First-principles data

CdY3Al2 (P4/mmm) by hybrid DFT (HSE06) -> computed band gap 0.00 eV
BiSbTe2Se2 (Cm), 1 + 1 superlattice by WC -> computed band gap 0.29 eV